{"compound": "triclinic platinum scandium chloride (PtSc₆Cl₁₀)", "space_group": "P-1, triclinic", "method": "hybrid DFT (HSE06)", "theoretical least direct gap [eV]": 1.36, "theoretical band gap with spin-orbit coupling [eV]": 1.15}
{"compound": "tetragonal AlGeSbO₆", "space_group": "P4₂nm, tetragonal", "method": "r2SCAN+rVV10", "theoretical least direct gap [eV]": 2.82}
{"compound": "monoclinic CsKZnBe₂Te₄", "space_group": "C2/m, monoclinic", "method": "hybrid DFT (HSE06)", "theoretical least direct gap [eV]": 2.79}
{"compound": "monoclinic ordered In₀.₅Al₀.₅F₂", "space_group": "C2/c, monoclinic", "method": "hybrid DFT (HSE06)", "theoretical least direct gap [eV]": 3.70, "theoretical band gap with spin-orbit coupling [eV]": 3.18}
{"compound": "rhombohedral indium tungsten rhenium sulfide (InW₃Re₃S₈)", "space_group": "R3, rhombohedral", "method": "hybrid DFT (HSE06)", "theoretical least direct gap [eV]": 1.59}
{"compound": "rhombohedral magnesium hafnium oxide (MgHfO₃)", "space_group": "R3c, rhombohedral", "method": "hybrid DFT (HSE06)", "theoretical least direct gap [eV]": 6.93, "theoretical band gap with spin-orbit coupling [eV]": 6.89, "density [g/cm³]": 7.32, "energy above competing phases [meV/atom]": 29}
{"compound": "tetragonal Cu₂BeSiTe₄", "space_group": "I-42m, tetragonal", "method": "HSE06+D3", "theoretical least direct gap [eV]": 1.16, "theoretical band gap with spin-orbit coupling [eV]": 0.69, "density [g/cm³]": 5.85, "energy above competing phases [meV/atom]": 17}
{"compound": "triclinic cadmium tantalum fluoride (CdTa₂F₁₂)", "space_group": "P-1, triclinic", "method": "hybrid DFT (HSE06)", "theoretical least direct gap [eV]": 8.27}